DFT results

Within r2SCAN, Ir4VTa3 (P2/m) is found to have a formation energy from the elements of -0.6 eV/atom.